formula; symmetry; case; functional; electronic DOS in a window of about ±0.4 eV centered on the Fermi energy [states/eV per atom]
Ba4Sr8Mg3In; I4mm, no. 107; -; r2SCAN; 1.052
Sr2Au5Al5; Pmmm; Cu substituting for Au (next to 6 Al), 1 in 10; HSEsol; 0.306